Calculations on Ir6Al19 (C2/m) with DFT-r2SCAN yield a volume per atom of 15.8 Å³ per atom.

Calculations on the monoclinic Mo2Pd3(111) surface (C2/m) with DFT-r2SCAN yield a vacuum work function of 4.73 eV.

With the study of a defect (r2SCAN, against HSE06's band edges), we obtain for Ti-site Pt in tetragonal BaSr3Ti4O12 (I4mm) a defect formation energy (DFE) with EF at the center of the band gap, under defect-favoring growth conditions of 0.31 eV.

Calculations on NaLi3SiO4 (I4/m) with DFT-r2SCAN yield a high-frequency dielectric constant ε∞ (r2SCAN) of 2.51.